compound  symmetry  theory  remark  ΔE vs. I4/mmm order [meV atom⁻¹]
Au2Cu  Cmmm, no. 65  optB88-vdW  doubtful: it includes the strain energy of another functional's geometry  31.36
Nb6MoPd  Cmmm  vdW-DF-cx  doubtful: it includes the strain energy of another functional's geometry  -29.47
InAl3As4  P2/c, no. 13  MACE-MPA-0 (machine-learned potential)  -  -25.30
Y10CdAg  Pmmm  HSE06  doubtful: it includes the strain energy of another functional's geometry  -0.908
Sr6ZnAl  Pmmm  r2SCAN  doubtful  -0.205
Sc4BiSe3  P2/c, no. 13  MS-PBEl  doubtful: it includes the strain energy of another functional's geometry  -22.16
NaAcPb2S4  F222, no. 22  PBEsol  -  18.98
Cs3H2F  Cmmm, no. 65  SOGGA11  -  0.615
AgBiSb2Te4  Cmmm, no. 65  HSE06  doubtful: it includes the strain energy of another functional's geometry  -11.96
Ba4SbTe2I  P2, no. 3  PBEsol  doubtful: it relaxed to a cell whose proportions differ from the given one's by over 8%  -1.587
PbCdSn2Se4  Cccm, no. 66  PBEsol  -  6.976
Pb2CdSnTe4  F222, no. 22  AM05  doubtful: it includes the strain energy of another functional's geometry  -8.566
Y4BiTe3  P2/c, no. 13  LDA  doubtful: it includes the strain energy of another functional's geometry  1.653
MoRu4Al3  Pmmm, no. 47  r2SCAN  doubtful  7.066
Y6Au4AlGa  Pmmm  PET-OMat-S (machine-learned potential)  -  -2.153
Sc4CSeS2  Cmme, no. 67  vdW-DF-C09  doubtful: it includes the strain energy of another functional's geometry  17.08
Zr6MnAu  Pmmm, no. 47  WC  doubtful: it includes the strain energy of another functional's geometry  -41.51